Simulation summary

MgCo₄Ge₆ (I4̄2m); r2SCAN meta-GGA; density ρ: 7.21 g/cm3; E_hull (compound itself excluded from the hull): 0 meV/atom; E_coh: 4.11 eV/atom; electronic density of states at the Fermi level N(E_F): 0.26 per eV per atom
K₉Se (P3̄m1); r2SCAN meta-GGA; formation energy: -0.33 eV/atom
LiCdInS₂ (P3m1); r2SCAN meta-GGA; formation energy: -0.92 eV/atom
YAg₄In (F4̄3m); r2SCAN meta-GGA; net spin moment: 0.00 μB/atom